Computed values

Q: What does r²SCAN give for Cd_Mg in Au2 Ba1 Ca1 Mg1 in I-4m2, tetragonal (1 out of 5)?
A: The DOS within ~0.4 eV of EF is 0.593 states/eV per atom.

Q: What does HSE06 give for MgCd5S2Se4 in R3?
A: The calculated widest band gap in the vicinity of the Fermi level is 2.044 eV and the calculated electronic gap between occupied and empty levels is 2.044 eV.